DFT results

PBE0-D3(BJ)//ωB97X-D3(BJ) predicts that the removal of one fluorine atom from an isolated InFCl molecule to leave InCl (remark: not checked against measurements) has a bond dissociation energy at 0 K of 2.66 eV. DFT (r2SCAN) gives an Ir-on-Si substitution (IrSi) in β-Si₃N₄ (net spin moment: 1 μB for charge -2, 0 μB for charge -3, metastable defect configuration for charge -2) (remark: the spin is unsure; one vibration describes it poorly; such values missed their lab check) a HR factor, q = -2, starting at the q = -3 geometry of 50, an effective phonon energy at charge -2, -2/-3 configuration coordinate of 25 meV, a HR factor, q = -3, starting at the q = -2 geometry of 20, an effective phonon energy at charge -3, -2/-3 configuration coordinate of 45 meV and a luminescence band width at 0 K for capture of a hole by the defect with charge -3 of 0.48 eV. r2SCAN+rVV10 gives ferroelectric orthorhombic (Pca2_1) HfO₂(001) sandwiched between short-circuited Si-terminated NiSi₂(001) electrodes (8 cation planes thick, fluorite-type NiSi2 strained to fit the film, abrupt single-domain model, polarization counted from cubic fluorite, at the interface that the polarization points away from) (remark: not checked against measurements; the electrode is strained by up to 6.7%; an electrode reconstructed) an areal density of O(film)–Si(electrode) contacts of 7.6 per nm², a smallest interatomic separation between film-side O and electrode-side Si of 1.67 Å, an average O(film)–Si(electrode) bond length of 1.67 Å, an areal density of Hf(film)–Si(electrode) contacts of 15.3 per nm², a smallest interatomic separation between film-side Hf and electrode-side Si of 2.98 Å and an average Hf(film)–Si(electrode) bond length of 3.13 Å. rev-vdW-DF2 gives HNEt2 adsorbed on bare Ru(0001) (intact molecule, surface coverage 0.99 nm^-2) (remark: the same calculation in r2SCAN+rVV10 missed its lab check) an E_slab+ads − E_slab − E_ads,free of -1.44 eV. transition-state theory on r2SCAN+rVV10 gives the reaction Si-F + HCl → Si-Cl + HF of one molecule with one Si-F bond in fluorosilicate glass (SiOF) with 7 atomic percent fluorine (model composition Si₃₆F₈O₆₈) (single site chosen for low TS energy, bond length: 1.58 Å, attacked Si coordination: F 1.58 Å, O 1.61 Å, O 1.61 Å, O 1.61 Å, leaving F coordination: 1 Si) (remark: not checked against measurements; the glass is a bond-switching model; no tunnelling or back reaction) a log10 of the frequency factor in s⁻¹ at 900 °C, zero-point term included of 12.0. r2SCAN ΔSCF predicts that an In atom (with a share of the trapped electrons; neighbours O at 2.10, 2.17, 2.25, 2.28 and 2.37 Å; nearest metal In at 2.94 Å; 5.31 Å from the defect) at interstitial H (charge -1; as a hydroxyl; nearest metals In at 2.5 Å, In at 2.5 Å, In at 2.6 Å, In at 2.8 Å and In at 2.8 Å) in am-In₂O₃ (remark: not checked against measurements; a learned potential made the glass; it may ionize in a larger cell; metals trap two of the electrons, and in HSE06 such forms are almost never as stable as charge +1; includes a lasting rearrangement of the glass; without the cell's charged background, about 0.2 eV higher per unit of positive charge) has an In 3d chemical shift in binding energy, referenced to the average of all In sites in the defect-free film of -0.55 eV. RPBE//rev-vdW-DF2 predicts that the reaction SiH3N(CH3)2* → N(CH3)2* + SiH3* on Mo(110) (remark: not checked against measurements) has a reaction energy at infinite separation of the adsorbed species of -0.17 eV. ωB97X-D3(BJ) predicts that the gas-phase silylation reaction AlF₃ + SiH₂Cl₂ → Al(SiHCl₂)F₂ + HF has a ΔS_r(T = 298 K, P = 1 bar) of 1.5 J/(mol K) and a ΔZPVE from reactants to products of -2.1 kJ mol⁻¹. rev-vdW-DF2 predicts that the reaction Ti(CH3)2Cp2* → Ti(CH2)(CH3)Cp2* + H* on Si-terminated C54-TiSi2(111) has a d_TS(C-H), breaking bond of 1.46 Å, an absolute value of the transition-state imaginary frequency, frozen slab of 1061 cm^-1, a net Bader charge of the adsorbate at the transition state of -0.65 e and a zero-point vibrational energy correction to the forward reaction barrier of -0.10 eV. PBEsol ΔSCF on r2SCAN+rVV10 geometries predicts that a surface Y atom (bonded to 6 O; 1.6 Å below the surface's top heavy atom; one of 13 alike) of hydroxylated bixbyite Y2O3(111), with 3.1 bridging OH per nm² (remark: its lab check passed, but had no case like this; its calibration, in a metal, may not carry over; less sure for a transition metal in a compound) has an Y 3d5/2 binding energy (referenced to the vacuum level, calibrated to one measured line) of 160.22 eV. DFT (r2SCAN) predicts that interstitial Na in amorphous Ti₃₇Al₂₇C₃₆ (inserted into the largest voids, then relaxed, average over sites) (remark: not checked against measurements; a learned potential made the glass; the glass settled further at some sites) has an insertion energy relative to bulk Na of 1.84 eV. optB88-vdW//rev-vdW-DF2 predicts that Sc(CH₃NCH₂)(N(CH₃)₂) adsorbed at the Al/Sc-terminated (111) face of Al₃Sc (remark: the same calculation in rev-vdW-DF2 missed its lab check) has a formation energy relative to Sc(s), CH₄(g), NH₃(g) and H₂(g) of 1.30 eV. LAK predicts that NiAs-type PtBi (space group P6₃/mmc) (remark: not checked against measurements) has a total Fermi surface area, summed over both spins of 30.6 Å⁻², a mean Fermi velocity v_F of 10.7 ×10⁵ m/s and a density of states at the Fermi level of 0.431 states/(eV atom). rev-vdW-DF2 gives adsorbed SiBr₂Cl₂ on the silicon-terminated (210) surface of HfSi (indexed with b < c < a) (remark: this method missed its lab check) a chemisorption or physisorption energy (negative if bound) of -0.84 eV and an E_form using HCl, SiH₄, HBr and H₂ gases as references of -3.90 eV. hybrid DFT (HSE06) predicts that a B-on-C substitution (BC) in 4H-SiC (4H polytype, charge +1, spin 1, on the quasi-cubic site of C, about Cs symmetry, nucleus: Si with 3 C at 1.88 to 1.89 Å and 1 B at 1.93 Å, 1.93 Å from the atom with the most spin) (remark: the ground state is unsure) has a local spin population from Voronoi analysis of 0.002 electrons, a s-orbital spin population in the atom's PAW sphere of -0.004 electrons, an atomic p spin population ρ_p (PAW sphere) of -0.010 electrons and a d-orbital spin population in the atom's PAW sphere of 0.011 electrons. r2SCAN+rVV10 gives a free-standing (010) nanosheet of β-Ga₂O₃ (C2/m) containing 10 layers of cations (orientation given for a 12.2 × 3.0 × 5.8 Å bulk cell, each surface with 3 NH in place of 3 O per 69 Å²) (remark: not checked against measurements) an average bond length in cation layer 1 from the surface (averaged over both surfaces) of 1.873 Å, an average bond length in cation layer 2 from the surface (averaged over both surfaces) of 1.937 Å, an average bond length in cation layer 3 from the surface (averaged over both surfaces) of 1.932 Å, an average bond length in cation layer 4 from the surface (averaged over both surfaces) of 1.930 Å and an average bond length in cation layer 5 from the surface (averaged over both surfaces) of 1.929 Å.